r2SCAN+rVV10//rev-vdW-DF2 run on splitting of surface-bound SiHCl3 into adsorbed SiHCl2 and one chlorine adatom on the silicon-terminated (112) face of tetragonal WSi2 precovered with 6.4 bromine atoms per square nanometer, simulation cell of 1.24 nm² in the surface plane (remark: the same calculation in rev-vdW-DF2 missed its lab check on clean surfaces' barriers; the layer has a lower arrangement that the search missed; the barrier may be too high, as the path starts above the reactants' lowest state; the surface itself rearranges; the layer rearranges into a higher form than its reference, and a lower one may exist) finished: transition-state energy relative to the gas-phase reactant = 1.82 eV, ΔETS relative to the clean surface (gas-phase reference for both) = 1.61 eV
rev-vdW-DF2 run on reaction N2H4* → 2 NH2* on Ir(111) precovered with 2.5 Me-amd per nm², 1.61 nm² cell, Me-amd: N,N'-dimethylacetamidinate (remark: this method missed its lab check on clean surfaces' barriers; any barrier to entering the layer is left out) finished: transition-state energy relative to the gas-phase reactant = -0.90 eV
optB88-vdW//rev-vdW-DF2 run on reaction Ru(EtCp)(dmpd)* → Ru(EtCp)* + dmpd* on Ru(10-15) precovered with 5.9 CO per nm², 1.69 nm² cell, dmpd: 2,4-dimethylpentadienyl (remark: the same calculation in rev-vdW-DF2 missed its lab check on clean surfaces' barriers; the barrier may be too high, as the path starts above the reactants' lowest state; any barrier to entering the layer is left out; only an estimate, as no saddle converged) finished: transition-state energy relative to the gas-phase reactant = -3.37 eV
r2SCAN+rVV10//rev-vdW-DF2 run on reaction H2* → 2 H* on Si-terminated TaSi2(10-12) precovered with 15.7 H per nm², simulation cell of 1.53 nm² in the surface plane (remark: the same calculation in rev-vdW-DF2 missed its lab check on clean surfaces' barriers; the layer has a lower arrangement that the search missed; the surface itself rearranges; counts from the reactant's rearranged layer; the search may have missed a lower arrangement of the layer; DFT didn't follow the whole path) finished: transition-state energy relative to the gas-phase reactant = 0.90 eV
r2SCAN+rVV10//rev-vdW-DF2 run on reaction Cu(hfac)(cod)* → Cu(cod)* + hfac* on Al-terminated θ-CuAl2(001) precovered with 3.8 CH3 per nm², 1.83 nm² cell, cod: 1,5-cyclooctadiene, hfac: hexafluoroacetylacetonate (remark: the same calculation in rev-vdW-DF2 missed its lab check on clean surfaces' barriers; the surface itself rearranges; the search may have missed a lower arrangement of the layer) finished: transition-state energy relative to the gas-phase reactant = -3.06 eV
rev-vdW-DF2 run on splitting of surface-bound Si3H8 into adsorbed SiH3SiH2SiH2 and one hydrogen adatom on the silicon-terminated (112) face of tetragonal MoSi2 precovered with 14.5 fluorine atoms per square nanometer, simulation cell of 1.24 nm² in the surface plane (remark: this method missed its lab check on clean surfaces' barriers; the layer has a lower arrangement that the search missed; the barrier may be far too high, as the path may not begin at the reactant's lowest pose; the surface itself rearranges; counts from the reactant's rearranged layer; the top may be too high, as its layer is in a higher form than the reactant's; may include a further rebuilding of the surface) finished: transition-state energy relative to the gas-phase reactant = 1.07 eV, ΔETS relative to the clean surface (gas-phase reference for both) = 1.31 eV
RPBE//rev-vdW-DF2 run on chd* → cyclo[CH2CHCHCHCHCH]* + H* on Mo(110) at an Br precoverage of 5.3 nm⁻², 1.12 nm² cell, chd: 1,3-cyclohexadiene (remark: the layer rearranges into a higher form than its reference, and a lower one may exist; any barrier to entering the layer is left out) finished: transition-state energy relative to the gas-phase reactant = 0.98 eV
rev-vdW-DF2 run on elementary step CH3CH2I* → C2H5* + I* on PF3-covered Rh(111) with 3.0 preadsorbed PF3 per nm², simulation cell of 1.01 nm² in the surface plane (remark: this method missed its lab check on clean surfaces' barriers; any barrier to entering the layer is left out) finished: transition-state energy relative to the gas-phase reactant = -0.85 eV
rev-vdW-DF2 run on reaction Co(tmeda)Cl2* → Co(CH3N(CH3)CH2CHN(CH3)CH3)Cl2* + H* on Si-terminated CoSi2(111) precovered with 8.1 H per nm², 1.49 nm² cell, tmeda: tetramethylethylenediamine (remark: this method missed its lab check on clean surfaces' barriers; the layer has a lower arrangement that the search missed; the barrier may be too low, as DFT didn't follow the whole path) finished: transition-state energy relative to the gas-phase reactant = -0.60 eV
RPBE//rev-vdW-DF2 run on reaction Ru(C6H6)(chd)* → Ru(cyclo[CCHCHCHCHCH])(chd)* + H* on Al-terminated RuAl(100) precovered with 16.1 H per nm², 1.61 nm² cell, chd: 1,3-cyclohexadiene (remark: the barrier may be too high, as the path starts above the reactants' lowest state; any barrier to entering the layer is left out) finished: transition-state energy relative to the gas-phase reactant = 1.19 eV
rev-vdW-DF2 run on the reaction AlH(CH3)2* → AlH(CH3)* + CH3* on Al/Ir-terminated IrAl(110) precovered with 2.9 PF3 per nm², 1.02 nm² cell (remark: this method missed its lab check on clean surfaces' barriers; the layer rearranges into a higher form than its reference, and a lower one may exist) finished: transition-state energy relative to the gas-phase reactant = -2.23 eV
rev-vdW-DF2 run on SiH4* → SiH3* + H* on Co/Si-terminated CoSi(100) with 2.6 acac per nm², 1.56 nm² cell, acac: acetylacetonate (remark: this method missed its lab check on clean surfaces' barriers; the barrier may be too high, as the path starts above the reactants' lowest state; any barrier to entering the layer is left out) finished: transition-state energy relative to the gas-phase reactant = -0.32 eV